compound, space group, case, functional, density of states within about 0.2 eV of the Fermi level [states/eV per atom]
Al2CuAg2, "R-3m, No. 166", "(10-11)-oriented surface, 4.9 Å thick film", LDA, 0.460